Computed values

[HSE06 hybrid DFT] monoclinic HfO2, pair made of a strontium dopant on a hafnium site and interstitial hydrogen, net spin 1 μB at charge +2 and 0 μB at charge +1, in a metastable form at charge +1 (remark: from an extrapolated curve; such values missed their lab check): relaxation energy (charge +2, from the geometry of charge +1) = 1.15 eV, Huang Rhys factor (charge +2, from the geometry of charge +1) = 39